Relaxed structures from a DFT study of the reaction O-H* + Si(NCO)4 → O-Si(NCO)3* + HNCO (first ligand exchange) on hydroxylated α-Al2O3(0001), with 15.3 bridging OH per nm²

They can include metastable forms, forms that only their symmetry keeps from distorting, and reference structures, such as a clean host or a free molecule. Many lattices were held, and may come from another functional. Learned potentials proposed many of the starting structures, and made any amorphous part.

A slab (49 Al, 4 C, 21 H, 4 N, 88 O and 1 Si atoms), relaxed in r2SCAN+rVV10 with the first 35 atoms held:
167
Lattice="12.5758 0 0 -6.2879 10.891 0 0 0 27.5" pbc="T T F"
Al 0.001 0 6
Al 8.085 1.556 6
Al 3.594 3.112 6
Al -0.897 4.668 6
Al 7.187 6.224 6
Al 2.696 7.78 6
Al -1.796 9.335 6
O 11.002 0.59 6.137
O 1.299 1.069 6.137
O 3.871 1.453 6.137
O 6.511 2.146 6.137
O 9.383 2.625 6.137
O -0.621 3.009 6.137
O 2.019 3.702 6.137
O 4.892 4.181 6.137
O 7.464 4.565 6.137
O -2.472 5.258 6.137
O 0.401 5.737 6.137
O 2.972 6.121 6.137
O 5.612 6.814 6.137
O -4.091 7.293 6.137
O -1.519 7.677 6.137
O 1.121 8.369 6.137
O 3.994 8.848 6.137
O 6.565 9.233 6.137
O -3.37 9.925 6.137
O -0.498 10.404 6.137
O 2.074 10.789 6.137
Al 5.391 1.038 7.002
Al 0.899 2.594 7.002
Al 8.984 4.149 7.002
Al 4.492 5.705 7.002
Al 0.001 7.261 7.002
Al -4.491 8.817 7.002
Al 3.594 10.373 7.002
Al 2.696 0.519 7.278
Al 10.78 2.075 7.279
Al 6.289 3.631 7.278
Al 1.797 5.187 7.279
Al -2.694 6.742 7.279
Al 5.391 8.299 7.278
Al 0.898 9.855 7.278
O 4.276 0.066 8.277
O 6.788 0.559 8.275
O 9.598 0.932 8.278
O -0.216 1.623 8.28
O 2.295 2.115 8.276
O 5.107 2.488 8.277
O 7.87 3.179 8.278
O 10.381 3.67 8.277
O 0.616 4.044 8.278
O 3.377 4.734 8.279
O 5.889 5.227 8.277
O 8.701 5.599 8.278
O -1.113 6.29 8.279
O 1.398 6.782 8.277
O 4.209 7.155 8.278
O 6.97 7.845 8.28
O -3.094 8.338 8.276
O -0.282 8.71 8.277
O 2.479 9.402 8.278
O 4.991 9.895 8.277
O -4.774 10.267 8.277
Al 8.085 1.555 9.15
Al 3.594 3.109 9.148
Al -0.897 4.667 9.15
Al 2.696 7.779 9.147
Al -1.795 9.334 9.15
Al 0.002 -0.001 9.151
Al 7.189 6.222 9.15
Al 5.388 1.037 9.607
Al 0.896 2.594 9.608
Al 8.982 4.149 9.608
Al 4.489 5.705 9.605
Al -0.004 7.263 9.608
Al -4.492 8.817 9.607
Al 3.59 10.375 9.606
O 8.359 0.12 10.461
O 11.186 0.477 10.467
O 1.111 0.963 10.464
O 3.866 1.678 10.454
O 6.698 2.034 10.459
O 9.197 2.519 10.463
O -0.62 3.235 10.463
O 2.203 3.591 10.465
O 4.705 4.077 10.463
O 7.46 4.787 10.459
O -2.286 5.145 10.463
O 0.215 5.633 10.463
O 2.971 6.345 10.46
O 5.797 6.695 10.469
O 8.296 7.186 10.462
O -1.522 7.9 10.461
O 1.304 8.255 10.468
O 3.808 8.743 10.457
O 6.564 9.457 10.46
O -3.187 9.813 10.463
O -0.686 10.297 10.458
Al 2.697 0.517 11.387
Al 10.782 2.074 11.385
Al 6.289 3.626 11.379
Al 1.797 5.186 11.382
Al -2.695 6.74 11.389
Al 5.393 8.297 11.373
Al 0.895 9.852 11.389
Al 12.555 0.02 11.72
Al 8.062 1.571 11.717
Al 3.573 3.127 11.713
Al -0.92 4.69 11.716
Al 7.167 6.238 11.718
Al 2.677 7.8 11.711
Al -1.819 9.353 11.716
O 5.119 2.655 12.545
O 6.929 0.445 12.593
H 4.821 0.601 12.637
O 9.604 1.098 12.565
O -0.423 1.541 12.627
O 2.448 2.001 12.602
O 7.668 3.097 12.622
O -2.043 3.555 12.605
H 8.43 3.704 12.636
O 0.621 4.222 12.575
O 3.18 4.656 12.619
O 6.062 5.103 12.639
H 3.932 5.275 12.623
O 8.71 5.767 12.557
O -1.32 6.211 12.624
O 1.563 6.667 12.618
H -0.574 6.836 12.65
O 4.221 7.322 12.557
O 6.765 7.766 12.622
O -2.948 8.223 12.601
H 7.525 8.377 12.637
O -0.281 8.885 12.572
O 2.281 9.324 12.614
O 5.142 9.774 12.606
H 3.029 9.949 12.626
O -4.769 10.436 12.567
O -2.221 10.876 12.618
H 0.333 2.155 12.652
H 2.834 1.746 13.445
H -1.644 3.271 13.432
H 6.543 4.741 13.391
H 1.99 6.366 13.427
H 4.406 7.644 13.44
H -2.572 7.942 13.44
H 5.54 9.488 13.434
H 7.251 0.182 13.459
H 9.761 1.373 13.47
H 5.269 2.849 13.47
H 0.748 4.548 13.467
H 8.85 6.012 13.473
H -0.153 9.196 13.471
H -4.593 10.708 13.468
O 3.714 3.167 15.266
O 7.546 6.506 15.31
O 0.945 9.643 15.275
C 3.498 4.297 15.448
C 6.443 6.867 15.398
C 1.833 8.89 15.372
N 5.317 7.282 15.513
N 2.747 8.13 15.498
N 3.221 5.445 15.678
Si 3.777 6.97 16.138
N 3.806 7.049 17.823
C 3.728 7.659 18.856
O 3.66 8.196 19.886

A slab (49 Al, 4 C, 21 H, 4 N, 88 O and 1 Si atoms), relaxed in r2SCAN+rVV10 with the first 35 atoms held:
167
Lattice="12.5758 0 0 -6.2879 10.891 0 0 0 27.5" pbc="T T F"
Al 0.001 0 6
Al 8.085 1.556 6
Al 3.594 3.112 6
Al -0.897 4.668 6
Al 7.187 6.224 6
Al 2.696 7.78 6
Al -1.796 9.335 6
O 11.002 0.59 6.137
O 1.299 1.069 6.137
O 3.871 1.453 6.137
O 6.511 2.146 6.137
O 9.383 2.625 6.137
O -0.621 3.009 6.137
O 2.019 3.702 6.137
O 4.892 4.181 6.137
O 7.464 4.565 6.137
O -2.472 5.258 6.137
O 0.401 5.737 6.137
O 2.972 6.121 6.137
O 5.612 6.814 6.137
O -4.091 7.293 6.137
O -1.519 7.677 6.137
O 1.121 8.369 6.137
O 3.994 8.848 6.137
O 6.565 9.233 6.137
O -3.37 9.925 6.137
O -0.498 10.404 6.137
O 2.074 10.789 6.137
Al 5.391 1.038 7.002
Al 0.899 2.594 7.002
Al 8.984 4.149 7.002
Al 4.492 5.705 7.002
Al 0.001 7.261 7.002
Al -4.491 8.817 7.002
Al 3.594 10.373 7.002
Al 2.696 0.519 7.278
Al 10.78 2.075 7.279
Al 6.289 3.631 7.279
Al 1.798 5.187 7.279
Al -2.694 6.742 7.279
Al 5.391 8.298 7.279
Al 0.899 9.855 7.279
O 4.277 0.067 8.277
O 6.788 0.559 8.276
O 9.598 0.932 8.278
O -0.216 1.623 8.28
O 2.296 2.115 8.275
O 5.108 2.487 8.276
O 7.87 3.178 8.279
O 10.381 3.671 8.277
O 0.616 4.044 8.278
O 3.377 4.734 8.278
O 5.89 5.227 8.276
O 8.701 5.599 8.277
O -1.114 6.291 8.28
O 1.397 6.784 8.278
O 4.209 7.155 8.277
O 6.97 7.846 8.279
O -3.093 8.338 8.276
O -0.282 8.711 8.279
O 2.478 9.401 8.281
O 4.99 9.894 8.277
O -4.775 10.267 8.276
Al 3.596 3.109 9.146
Al -0.897 4.667 9.15
Al 2.697 7.778 9.15
Al -1.796 9.336 9.148
Al -6.287 10.889 9.15
Al 8.085 1.555 9.151
Al 7.188 6.222 9.151
Al 5.39 1.037 9.607
Al 0.895 2.593 9.606
Al 8.98 4.15 9.609
Al 4.491 5.704 9.605
Al -0.004 7.263 9.608
Al -4.494 8.817 9.607
Al 3.59 10.374 9.609
O 8.36 0.12 10.463
O 11.186 0.478 10.466
O 1.111 0.965 10.463
O 3.867 1.675 10.456
O 6.698 2.034 10.461
O 9.198 2.52 10.464
O -0.621 3.235 10.461
O 2.204 3.587 10.463
O 4.706 4.073 10.457
O 7.46 4.788 10.459
O -2.286 5.145 10.468
O 0.214 5.633 10.461
O 2.971 6.346 10.456
O 5.795 6.699 10.465
O 8.295 7.184 10.457
O -1.52 7.901 10.466
O 1.299 8.255 10.477
O 3.805 8.743 10.463
O 6.564 9.458 10.459
O -3.186 9.816 10.457
O -0.685 10.298 10.462
Al 2.694 0.517 11.382
Al 10.781 2.076 11.385
Al 6.29 3.626 11.386
Al 1.799 5.185 11.373
Al -2.699 6.74 11.389
Al 5.393 8.296 11.382
Al 0.897 9.854 11.394
Al 12.552 0.021 11.718
Al 8.064 1.576 11.719
Al 3.577 3.125 11.709
Al -0.914 4.689 11.717
Al 7.165 6.239 11.719
Al 2.674 7.8 11.717
Al -1.823 9.352 11.711
O 6.937 0.445 12.599
H 4.82 0.606 12.635
O 9.607 1.102 12.564
O -0.421 1.544 12.625
O 2.458 2.001 12.616
H 0.336 2.157 12.646
O 5.116 2.653 12.554
O 7.663 3.098 12.622
O -2.032 3.558 12.617
H 8.414 3.718 12.647
O 0.629 4.218 12.566
O 3.189 4.659 12.602
O 6.037 5.108 12.604
H 3.953 5.266 12.604
O 8.705 5.769 12.564
O -1.315 6.215 12.621
O 1.565 6.658 12.616
H -0.569 6.84 12.641
O 4.216 7.324 12.565
O 6.763 7.765 12.62
O -2.967 8.229 12.577
H 7.524 8.373 12.634
O -0.293 8.898 12.601
O 2.274 9.316 12.628
O 5.146 9.775 12.609
H 3.021 9.94 12.649
O -4.769 10.441 12.563
O -2.219 10.876 12.62
H 2.886 1.703 13.424
H -1.608 3.248 13.423
H 6.426 4.816 13.434
H 2.028 6.33 13.394
H 5.565 9.481 13.423
H 7.288 0.194 13.458
H 9.763 1.364 13.472
H 5.255 2.888 13.473
H 0.781 4.511 13.467
H 8.867 6.024 13.474
H 4.377 7.608 13.466
H -2.681 7.976 13.458
H -0.212 9.337 13.451
H -4.607 10.712 13.467
O 3.847 3.489 15.304
C 2.983 4.268 15.348
O -2.702 6.629 15.271
N 2.073 5.053 15.4
C -1.597 6.293 15.45
O 0.988 9.963 15.352
C 1.285 8.853 15.555
N -0.486 5.906 15.678
N 1.629 7.728 15.803
Si 1.098 6.168 16.191
N 1.19 5.927 17.857
C 1.365 6.271 18.994
O 1.522 6.551 20.113

A slab (49 Al, 4 C, 21 H, 4 N, 88 O and 1 Si atoms), relaxed in r2SCAN+rVV10 with the first 35 atoms held:
167
Lattice="12.5758 0 0 -6.2879 10.891 0 0 0 27.5" pbc="T T F"
Al 0.001 0 6
Al 8.085 1.556 6
Al 3.594 3.112 6
Al -0.897 4.668 6
Al 7.187 6.224 6
Al 2.696 7.78 6
Al -1.796 9.335 6
O 11.002 0.59 6.137
O 1.299 1.069 6.137
O 3.871 1.453 6.137
O 6.511 2.146 6.137
O 9.383 2.625 6.137
O -0.621 3.009 6.137
O 2.019 3.702 6.137
O 4.892 4.181 6.137
O 7.464 4.565 6.137
O -2.472 5.258 6.137
O 0.401 5.737 6.137
O 2.972 6.121 6.137
O 5.612 6.814 6.137
O -4.091 7.293 6.137
O -1.519 7.677 6.137
O 1.121 8.369 6.137
O 3.994 8.848 6.137
O 6.565 9.233 6.137
O -3.37 9.925 6.137
O -0.498 10.404 6.137
O 2.074 10.789 6.137
Al 5.391 1.038 7.002
Al 0.899 2.594 7.002
Al 8.984 4.149 7.002
Al 4.492 5.705 7.002
Al 0.001 7.261 7.002
Al -4.491 8.817 7.002
Al 3.594 10.373 7.002
Al 2.696 0.519 7.279
Al 10.78 2.075 7.278
Al 6.289 3.631 7.28
Al 1.798 5.187 7.279
Al -2.695 6.743 7.278
Al 5.39 8.298 7.279
Al 0.899 9.855 7.279
O 4.276 0.067 8.279
O 6.788 0.558 8.277
O 9.599 0.932 8.278
O -0.215 1.622 8.279
O 2.296 2.116 8.278
O 5.107 2.487 8.278
O 7.87 3.178 8.279
O 10.381 3.67 8.275
O 0.617 4.043 8.277
O 3.376 4.734 8.281
O 5.889 5.226 8.277
O 8.7 5.599 8.277
O -1.114 6.29 8.276
O 1.399 6.783 8.276
O 4.208 7.155 8.278
O 6.971 7.846 8.278
O -3.094 8.338 8.275
O -0.282 8.711 8.278
O 2.479 9.402 8.28
O 4.99 9.895 8.277
O -4.774 10.268 8.277
Al -0.897 4.668 9.142
Al -1.796 9.334 9.149
Al -6.287 10.889 9.149
Al 8.086 1.554 9.151
Al 3.597 3.11 9.152
Al 7.187 6.223 9.15
Al 2.697 7.779 9.151
Al 5.389 1.037 9.608
Al 0.896 2.593 9.605
Al 8.978 4.15 9.607
Al 4.49 5.705 9.607
Al -0.002 7.264 9.605
Al -4.493 8.817 9.607
Al 3.592 10.374 9.609
O 8.362 0.122 10.463
O 11.187 0.479 10.467
O 1.113 0.966 10.463
O 3.867 1.675 10.46
O 6.697 2.033 10.463
O 9.198 2.521 10.463
O -0.622 3.233 10.458
O 2.2 3.585 10.476
O 4.701 4.073 10.46
O 7.46 4.789 10.46
O -2.288 5.145 10.461
O 0.217 5.634 10.455
O 2.972 6.345 10.463
O 5.797 6.703 10.461
O 8.298 7.187 10.462
O -1.523 7.898 10.458
O 1.307 8.255 10.468
O 3.807 8.744 10.464
O 6.561 9.457 10.454
O -3.183 9.812 10.459
O -0.684 10.297 10.462
Al 2.697 0.513 11.381
Al 10.78 2.074 11.386
Al 6.288 3.627 11.388
Al 1.8 5.185 11.38
Al -2.697 6.74 11.386
Al 5.394 8.298 11.385
Al 0.9 9.854 11.388
Al 12.56 0.019 11.716
Al 8.063 1.578 11.719
Al 3.573 3.126 11.722
Al -0.919 4.684 11.699
Al 7.164 6.24 11.717
Al 2.675 7.803 11.719
Al -1.819 9.351 11.716
O -4.759 10.431 12.543
O 6.937 0.443 12.602
H 4.839 0.591 12.633
O 9.605 1.105 12.569
O -0.414 1.546 12.625
O 2.465 1.992 12.637
H 0.334 2.169 12.636
O 5.117 2.654 12.56
O 7.659 3.098 12.622
O -2.032 3.557 12.61
O 0.621 4.227 12.57
O 3.183 4.658 12.625
O 6.026 5.114 12.588
H 3.95 5.26 12.617
O 8.705 5.767 12.568
O -1.31 6.209 12.608
O 1.562 6.663 12.623
H -0.574 6.848 12.596
O 4.216 7.329 12.569
O 6.765 7.763 12.621
O -2.939 8.219 12.605
H 7.519 8.38 12.64
O -0.275 8.873 12.557
O 2.273 9.323 12.626
O 5.151 9.781 12.61
H 3.025 9.941 12.65
O -2.213 10.876 12.621
H 8.405 3.723 12.654
H 7.319 0.159 13.437
H 2.933 1.634 13.399
H -1.611 3.278 13.429
H 0.679 4.653 13.428
H 2.013 6.354 13.416
H 5.556 9.509 13.439
H 9.756 1.396 13.47
H 5.284 2.912 13.468
H 6.343 4.85 13.455
H 8.848 6.06 13.469
H 4.386 7.614 13.467
H -2.557 7.968 13.452
H -0.13 9.103 13.476
H -4.618 10.639 13.467
O 0.719 0.379 15.302
O 4.709 4.017 15.268
O -1.206 7.445 15.327
C 0.533 1.521 15.448
N -0.077 5.367 15.414
C -0.647 6.424 15.374
C 3.585 4.206 15.522
N 0.297 2.686 15.622
N 2.456 4.44 15.847
Si 0.829 4.182 16.192
N 0.572 4.284 17.854
C 0.878 4.128 19.005
O 1.126 4 20.136

A slab (49 Al, 4 C, 21 H, 4 N, 88 O and 1 Si atoms), relaxed in r2SCAN+rVV10 with the first 35 atoms held:
167
Lattice="12.5758 0 0 -6.2879 10.891 0 0 0 27.5" pbc="T T F"
Al 0.001 0 6
Al 8.085 1.556 6
Al 3.594 3.112 6
Al -0.897 4.668 6
Al 7.187 6.224 6
Al 2.696 7.78 6
Al -1.796 9.335 6
O 11.002 0.59 6.137
O 1.299 1.069 6.137
O 3.871 1.453 6.137
O 6.511 2.146 6.137
O 9.383 2.625 6.137
O -0.621 3.009 6.137
O 2.019 3.702 6.137
O 4.892 4.181 6.137
O 7.464 4.565 6.137
O -2.472 5.258 6.137
O 0.401 5.737 6.137
O 2.972 6.121 6.137
O 5.612 6.814 6.137
O -4.091 7.293 6.137
O -1.519 7.677 6.137
O 1.121 8.369 6.137
O 3.994 8.848 6.137
O 6.565 9.233 6.137
O -3.37 9.925 6.137
O -0.498 10.404 6.137
O 2.074 10.788 6.137
Al 5.39 1.038 7.002
Al 0.899 2.594 7.002
Al 8.984 4.149 7.002
Al 4.492 5.705 7.002
Al 0.001 7.261 7.002
Al -4.49 8.817 7.002
Al 3.594 10.373 7.002
Al 2.696 0.519 7.279
Al 10.78 2.075 7.279
Al 6.289 3.631 7.279
Al 1.797 5.187 7.279
Al -2.694 6.742 7.28
Al 5.391 8.299 7.279
Al 0.898 9.855 7.279
O 4.275 0.067 8.278
O 6.788 0.559 8.276
O 9.598 0.932 8.278
O -0.216 1.623 8.28
O 2.295 2.115 8.276
O 5.107 2.488 8.277
O 7.87 3.179 8.279
O 10.381 3.67 8.277
O 0.616 4.044 8.278
O 3.378 4.734 8.28
O 5.889 5.227 8.277
O 8.701 5.599 8.278
O -1.113 6.29 8.279
O 1.398 6.783 8.277
O 4.209 7.155 8.278
O 6.97 7.845 8.28
O -3.094 8.338 8.277
O -0.282 8.71 8.278
O 2.478 9.402 8.279
O 4.991 9.895 8.277
O -4.774 10.267 8.277
Al 3.594 3.109 9.148
Al -0.897 4.667 9.15
Al 2.696 7.779 9.148
Al 0.002 -0.001 9.15
Al 8.085 1.555 9.15
Al 7.189 6.221 9.15
Al -1.795 9.334 9.15
Al 5.387 1.037 9.607
Al 0.896 2.594 9.608
Al 8.982 4.149 9.608
Al 4.489 5.705 9.605
Al -0.003 7.263 9.609
Al -4.492 8.817 9.607
Al 3.59 10.376 9.607
O 8.358 0.121 10.461
O 11.187 0.477 10.466
O 1.111 0.964 10.463
O 3.865 1.678 10.454
O 6.698 2.034 10.459
O 9.197 2.519 10.463
O -0.62 3.235 10.463
O 2.203 3.591 10.466
O 4.705 4.077 10.463
O 7.46 4.787 10.46
O -2.286 5.145 10.464
O 0.215 5.633 10.463
O 2.971 6.345 10.461
O 5.797 6.696 10.468
O 8.296 7.185 10.462
O -1.523 7.9 10.461
O 1.304 8.255 10.468
O 3.807 8.744 10.456
O 6.564 9.457 10.46
O -3.187 9.813 10.463
O -0.686 10.297 10.458
Al 2.697 0.517 11.387
Al 10.781 2.074 11.386
Al 6.289 3.626 11.379
Al 1.797 5.186 11.383
Al -2.695 6.74 11.389
Al 5.393 8.297 11.373
Al 0.894 9.852 11.39
Al 12.554 0.021 11.719
Al 8.062 1.571 11.718
Al 3.574 3.127 11.713
Al -0.92 4.691 11.716
Al 7.166 6.238 11.718
Al 2.677 7.8 11.712
Al -1.82 9.353 11.716
O 5.119 2.654 12.545
O 6.929 0.445 12.593
H 4.822 0.6 12.637
O 9.605 1.098 12.565
O -0.423 1.542 12.626
O 2.449 2.001 12.604
O 7.667 3.097 12.622
O -2.043 3.555 12.604
H 8.43 3.704 12.636
O 0.621 4.222 12.575
O 3.18 4.655 12.619
O 6.061 5.103 12.638
H 3.932 5.275 12.624
O 8.709 5.767 12.558
O -1.32 6.211 12.624
O 1.564 6.666 12.619
O 4.221 7.324 12.557
O 6.765 7.767 12.62
O -2.95 8.223 12.6
H 7.525 8.377 12.635
O -0.282 8.885 12.572
O 2.281 9.324 12.614
O 5.142 9.774 12.605
H 3.028 9.95 12.626
O -4.77 10.437 12.567
O -2.221 10.876 12.618
H 0.333 2.155 12.652
H -0.575 6.837 12.651
H 2.838 1.745 13.445
H -1.646 3.272 13.433
H 6.541 4.743 13.392
H 1.993 6.368 13.428
H 4.405 7.654 13.438
H -2.577 7.944 13.441
H 5.541 9.491 13.433
H 7.247 0.183 13.461
H 9.763 1.368 13.47
H 5.268 2.85 13.47
H 0.749 4.547 13.468
H 8.848 6.014 13.474
H -0.155 9.196 13.472
H -4.598 10.716 13.468
O 3.77 3.187 15.268
O 7.562 6.558 15.311
O 0.944 9.652 15.275
C 3.541 4.316 15.443
C 6.458 6.916 15.392
C 1.832 8.899 15.373
N 5.329 7.327 15.499
N 2.744 8.136 15.5
N 3.251 5.463 15.665
Si 3.797 6.994 16.129
N 3.864 7.102 17.811
C 3.374 6.999 18.904
O 2.954 6.916 19.986

A slab (49 Al, 3 C, 20 H, 3 N, 87 O and 1 Si atoms), relaxed in r2SCAN+rVV10 with the first 35 atoms held:
163
Lattice="12.5758 0 0 -6.2879 10.891 0 0 0 27.5" pbc="T T F"
Al 0.001 0 6
Al 8.085 1.556 6
Al 3.594 3.112 6
Al -0.897 4.668 6
Al 7.187 6.224 6
Al 2.696 7.78 6
Al -1.796 9.335 6
O 11.002 0.59 6.137
O 1.299 1.069 6.137
O 3.871 1.453 6.137
O 6.511 2.146 6.137
O 9.383 2.625 6.137
O -0.621 3.009 6.137
O 2.019 3.702 6.137
O 4.892 4.181 6.137
O 7.464 4.565 6.137
O -2.472 5.258 6.137
O 0.401 5.737 6.137
O 2.972 6.121 6.137
O 5.612 6.814 6.137
O -4.091 7.293 6.137
O -1.519 7.677 6.137
O 1.121 8.369 6.137
O 3.994 8.848 6.137
O 6.565 9.233 6.137
O -3.37 9.925 6.137
O -0.498 10.404 6.137
O 2.074 10.789 6.137
Al 5.391 1.038 7.002
Al 0.899 2.594 7.002
Al 8.984 4.149 7.002
Al 4.492 5.705 7.002
Al 0.001 7.261 7.002
Al -4.491 8.817 7.002
Al 3.594 10.373 7.002
Al 2.696 0.519 7.277
Al 10.779 2.075 7.278
Al 6.29 3.631 7.279
Al 1.797 5.187 7.279
Al -2.695 6.742 7.28
Al 5.391 8.299 7.28
Al 0.899 9.856 7.279
O 4.278 0.067 8.275
O 6.789 0.56 8.276
O 9.599 0.932 8.276
O -0.214 1.623 8.278
O 2.297 2.114 8.272
O 5.108 2.487 8.274
O 7.87 3.178 8.279
O 10.381 3.67 8.274
O 0.616 4.047 8.278
O 3.375 4.738 8.283
O 5.889 5.227 8.273
O 8.701 5.599 8.276
O -1.109 6.29 8.284
O 1.399 6.784 8.283
O 4.203 7.152 8.286
O 6.97 7.846 8.277
O -3.092 8.338 8.275
O -0.279 8.711 8.28
O 2.476 9.402 8.281
O 4.99 9.894 8.276
O -4.774 10.268 8.274
Al 3.597 3.108 9.142
Al -0.899 4.663 9.149
Al -1.795 9.336 9.147
Al -6.286 10.89 9.149
Al 8.087 1.556 9.152
Al 7.187 6.222 9.151
Al 2.693 7.784 9.154
Al 5.392 1.039 9.606
Al 0.895 2.591 9.603
Al 8.981 4.151 9.609
Al 4.489 5.705 9.61
Al -0.002 7.263 9.61
Al -4.492 8.819 9.605
Al 3.593 10.377 9.608
O 8.359 0.123 10.456
O 11.19 0.481 10.46
O 1.113 0.965 10.461
O 3.871 1.673 10.455
O 6.698 2.034 10.464
O 9.201 2.52 10.463
O -0.62 3.24 10.456
O 2.21 3.579 10.451
O 4.713 4.07 10.451
O 7.464 4.79 10.461
O -2.281 5.147 10.458
O 0.232 5.642 10.484
O 2.951 6.347 10.492
O 5.799 6.699 10.457
O 8.295 7.184 10.452
O -1.522 7.903 10.46
O 1.302 8.25 10.488
O 3.807 8.741 10.458
O 6.566 9.46 10.455
O -3.184 9.82 10.452
O -0.683 10.3 10.459
Al 2.694 0.518 11.386
Al 10.785 2.08 11.388
Al 6.296 3.629 11.391
Al 1.813 5.154 11.375
Al -2.706 6.743 11.382
Al 5.404 8.3 11.38
Al 0.898 9.862 11.382
Al 12.553 0.022 11.717
Al 8.069 1.581 11.722
Al 3.591 3.116 11.7
Al -0.915 4.695 11.717
Al 7.166 6.242 11.722
Al 2.692 7.805 11.725
Al -1.826 9.358 11.71
O 0.639 4.248 12.545
O 4.245 7.323 12.532
O 6.943 0.446 12.605
H 4.817 0.609 12.646
O 9.613 1.102 12.552
O -0.418 1.547 12.617
O 2.451 2.012 12.606
H 0.349 2.145 12.63
O 5.118 2.656 12.562
O 7.666 3.102 12.62
O -2.034 3.567 12.602
O 3.196 4.659 12.564
O 6.037 5.113 12.602
H 3.95 5.276 12.578
O 8.709 5.773 12.566
O -1.319 6.229 12.595
H -0.618 6.901 12.564
O 6.771 7.771 12.612
O -2.972 8.236 12.562
H 7.532 8.378 12.628
O -0.283 8.889 12.572
O 2.281 9.339 12.603
O 5.139 9.782 12.596
H 3.027 9.969 12.613
O -4.768 10.446 12.56
O -2.22 10.878 12.618
H 8.419 3.718 12.65
O 1.627 6.724 12.808
H 2.846 1.739 13.44
H -1.679 3.275 13.446
H 6.407 4.83 13.443
H 5.511 9.502 13.438
H 7.325 0.196 13.451
H 9.797 1.244 13.481
H 5.236 2.903 13.481
H 0.857 4.312 13.477
H 8.892 6.012 13.477
H 4.421 7.487 13.459
H -2.761 8.012 13.473
H -0.188 9.228 13.465
H -4.602 10.684 13.473
Si 1.612 6.723 14.404
N 1.902 5.182 15.103
N 0.118 7.198 15.085
N 2.77 7.775 15.114
C 2.789 4.368 15.173
C -1.073 7.141 15.173
C 2.907 8.966 15.249
O 3.589 3.53 15.325
O -2.237 7.16 15.322
O 3.111 10.1 15.44

A slab (49 Al, 3 C, 20 H, 3 N, 87 O and 1 Si atoms), relaxed in r2SCAN+rVV10 with the first 35 atoms held:
163
Lattice="12.5758 0 0 -6.2879 10.891 0 0 0 27.5" pbc="T T F"
Al 0.001 0 6
Al 8.085 1.556 6
Al 3.594 3.112 6
Al -0.897 4.668 6
Al 7.187 6.224 6
Al 2.696 7.78 6
Al -1.796 9.335 6
O 11.002 0.59 6.137
O 1.299 1.069 6.137
O 3.871 1.453 6.137
O 6.511 2.146 6.137
O 9.383 2.625 6.137
O -0.621 3.009 6.137
O 2.019 3.702 6.137
O 4.892 4.181 6.137
O 7.464 4.565 6.137
O -2.472 5.258 6.137
O 0.401 5.737 6.137
O 2.972 6.121 6.137
O 5.612 6.814 6.137
O -4.091 7.293 6.137
O -1.519 7.677 6.137
O 1.121 8.369 6.137
O 3.994 8.848 6.137
O 6.565 9.233 6.137
O -3.37 9.925 6.137
O -0.498 10.404 6.137
O 2.074 10.789 6.137
Al 5.391 1.038 7.002
Al 0.899 2.594 7.002
Al 8.984 4.149 7.002
Al 4.492 5.705 7.002
Al 0.001 7.261 7.002
Al -4.491 8.817 7.002
Al 3.594 10.373 7.002
Al 2.696 0.519 7.277
Al 10.779 2.075 7.277
Al 6.289 3.631 7.28
Al 1.798 5.187 7.28
Al -2.695 6.742 7.279
Al 5.391 8.298 7.281
Al 0.899 9.856 7.279
O 4.278 0.066 8.278
O 6.788 0.56 8.275
O 9.599 0.932 8.276
O -0.214 1.623 8.278
O 2.297 2.114 8.272
O 5.107 2.487 8.274
O 7.87 3.179 8.278
O 10.381 3.671 8.272
O 0.616 4.047 8.277
O 3.375 4.739 8.285
O 5.888 5.227 8.274
O 8.7 5.6 8.277
O -1.109 6.29 8.282
O 1.4 6.784 8.284
O 4.203 7.152 8.287
O 6.971 7.846 8.278
O -3.091 8.338 8.275
O -0.278 8.711 8.28
O 2.477 9.402 8.281
O 4.991 9.894 8.276
O -4.773 10.267 8.275
Al 3.596 3.108 9.144
Al -0.9 4.663 9.144
Al -1.793 9.335 9.148
Al -6.286 10.89 9.15
Al 8.087 1.557 9.15
Al 7.185 6.221 9.152
Al 2.694 7.786 9.155
Al 5.393 1.038 9.607
Al 0.894 2.59 9.603
Al 8.978 4.151 9.608
Al 4.488 5.706 9.613
Al 0.001 7.264 9.609
Al -4.491 8.818 9.605
Al 3.593 10.378 9.608
O 8.359 0.125 10.454
O 11.189 0.481 10.461
O 1.114 0.964 10.46
O 3.872 1.673 10.457
O 6.696 2.038 10.459
O 9.2 2.522 10.46
O -0.623 3.239 10.451
O 2.208 3.578 10.451
O 4.707 4.073 10.455
O 7.461 4.791 10.46
O -2.28 5.149 10.454
O 0.233 5.644 10.482
O 2.951 6.345 10.498
O 5.8 6.702 10.458
O 8.296 7.186 10.458
O -1.52 7.902 10.459
O 1.304 8.25 10.491
O 3.81 8.739 10.454
O 6.568 9.461 10.455
O -3.183 9.815 10.458
O -0.68 10.297 10.462
Al 2.697 0.516 11.386
Al 10.782 2.08 11.388
Al 6.292 3.63 11.394
Al 1.808 5.15 11.378
Al -2.705 6.743 11.378
Al 5.406 8.304 11.377
Al 0.904 9.864 11.392
Al 12.557 0.026 11.718
Al 8.064 1.583 11.717
Al 3.586 3.114 11.704
Al -0.916 4.695 11.706
Al 7.167 6.241 11.725
Al 2.696 7.805 11.726
Al -1.819 9.357 11.71
O 0.635 4.232 12.534
O 4.248 7.334 12.535
O 6.935 0.45 12.593
H 4.822 0.608 12.644
O 9.608 1.109 12.553
O -0.419 1.552 12.616
O 2.449 2.004 12.602
H 0.343 2.157 12.632
O 5.114 2.665 12.572
O 7.661 3.102 12.616
O -2.037 3.573 12.601
H 8.412 3.72 12.645
O 3.177 4.65 12.58
O 6.031 5.118 12.599
H 3.929 5.268 12.57
O 8.714 5.768 12.554
O -1.317 6.231 12.595
H -0.614 6.902 12.57
O 6.77 7.77 12.616
O -2.954 8.23 12.586
H 7.531 8.377 12.644
O -0.281 8.88 12.579
O 2.3 9.343 12.593
O 5.142 9.787 12.593
H 3.045 9.972 12.608
O -4.766 10.441 12.56
O -2.216 10.877 12.618
O 1.633 6.733 12.817
H 2.839 1.727 13.436
H -1.688 3.276 13.445
H 5.506 9.499 13.434
H 7.282 0.265 13.472
H 9.757 1.282 13.484
H 5.237 2.946 13.482
H 0.764 4.373 13.474
H 6.364 4.838 13.457
H 8.916 5.931 13.477
H 4.464 7.455 13.46
H -2.634 7.959 13.45
H -0.194 9.211 13.475
H -4.598 10.686 13.471
Si 1.652 6.713 14.414
N 0.406 5.71 15.042
N 3.103 6.146 15.126
C 3.83 5.189 15.171
N 1.396 8.23 15.162
C 1.719 9.384 15.195
O 4.592 4.309 15.29
C -0.777 5.766 15.267
O 1.953 10.528 15.306
O -1.912 5.747 15.539
